DFT results

formula	symmetry	case	method	remark	result
(10-10) YSc2N3 surface	P-3m1, #164	slab thickness = 5.6 Å	AM05	-	work function 3.13 eV
TlCl	Fm-3m, #225	neutral Cl_i center, Cl-rich limit, 32-atom supercell	SevenNet-l3i5 (machine-learned potential)	-	formation energy -0.23 eV
(100) GeSiO4 surface	P-42_1m, #113	slab thickness = 8.7 Å	PBE+D3(BJ)	-	ionization energy 8.38 eV
CdAsO3	-	sheet	PBE+SOC	-	electron affinity 6.13 eV
InGa3N4	Cm	-	PBEsol	-	lattice constant a 12.05 Å; lattice constant b 3.263 Å; lattice constant c 5.673 Å; density 6.395 g/cm³; mean distance to the nearest neighbour 1.967 Å; β of the conventional cell 117.8 °
CuIn2O4	Fd-3m	-	LDA	-	density of states within about 0.4 eV of the Fermi level 0.537 states/eV per atom; spin polarisation near the Fermi level -59.79 %; largest spin moment on one atom 0.548 μB
InGaSSe	R3m, #160	-	SevenNet-0+D3(BJ) (machine-learned potential)	-	lowest optical phonon at the zone centre (negative if imaginary) 34.05 cm⁻¹
Sb2SSeTe	P21/m	-	PBEsol	-	volume 27.9 Å³ per atom
B4PN3	Cm	-	LDA	-	density 3.393 g/cm³; mean distance to the nearest neighbour 1.614 Å; lattice constant a 10.14 Å; lattice constant b 2.684 Å; lattice constant c 4.713 Å; β of the conventional cell 117.5 °
Mg4AsCl5	P-62m, #189	-	SCAN	-	formation energy -1.68 eV per atom
hydrophilite (CaCl2)	-	S_Cl center, 12.5% S substitution	PBEsol	-	net spin moment of the cell 1 μB; largest spin moment on one atom 0.490 μB
(11-20) TiCrC2 surface	R-3m, #166	slab thickness = 8.8 Å	PBE	doubtful	density of states within about 0.2 eV of the Fermi level 0.457 states/eV per atom